Simulation summary

PdCo6Sn4 (P3m1) by GAM (remark: doubtful: it includes the strain energy of another functional's geometry) => enthalpy of formation 0.03 eV atom⁻¹
lead cadmium sulfide PbCd2S3 (P3m1, No. 156), with the lattice vectors of PbCd2Se3 by HSE06 => calculated smallest valence-to-conduction band gap at the same k-point 1.856 eV